Calculated properties

We ran r²SCAN on tetragonal CdClO15Rb4V5 [P4] and found that its electron density of states mass is 12 m_e, its effective density of conduction states at 300 K is 1e+21 per cm³, its distance to the next conduction band is 0.98 eV, its hole mass is 8.8 m_e, its hole density of states mass is 11 m_e and its effective density of valence states at 300 K is 8.6e+20 per cm³. We ran r²SCAN on MgZrS3 [P21/m] and found that its volume is 21.5 Å³ per atom. When monoclinic F8FrPu2 [C2/m] is calculated with r²SCAN+U, the site moments (Pu) is 4.02 μB. When monoclinic Ag6Ga2Zn [C2/m] is calculated with r²SCAN, the field gradient Vzz (Zn) is 1.09 ×10²¹ V/m², the field gradient's asymmetry (Zn) is 0.54, the quadrupole coupling size (Zn) is 3.21 MHz, the highest NQR line (Zn) is 0.916 MHz, the field gradient Vzz (Ga) is -1.68 ×10²¹ V/m² and the field gradient's asymmetry (Ga) is 0.18.